First-principles data

Compound	Symmetry	Method	Result
AgCu4Li5	Cmmm, No. 65	GGA-PBEsol	N(E) within ~0.2 eV of E_F 0.319 states/eV per atom
Sr2ZnAlIn2	P1	r²SCAN+D3(BJ)	N(E) within ~0.4 eV of E_F 0.353 states/eV per atom